Computed values

B4P2AsSb [P-4m2] was studied in TM, where its electron effective mass equals 0.30 electron masses.
ordered Na0.5Li0.5GaS2 [I-4] was studied in r²SCAN+D3(BJ), where its electron effective mass equals 0.35 electron masses.
BaInAs [P3m1] was studied in r2SCAN, where its electron effective mass equals 0.48 electron masses.
Li6Cl2IBr3 [P1] was studied in PBEsol+D3, where its electron effective mass equals 0.40 electron masses.